Simulation summary

Q: What does RPBE give for Ti2N (P42/mnm) (anti-rutile-type structure, in tension along [001], other stresses relaxed)?
A: The tensile stress (true) at 30% extension is 36.3 GPa, the tensile stress (true) at 32.5% extension is 35.9 GPa and the tensile stress (true) at 35% extension is 35.4 GPa.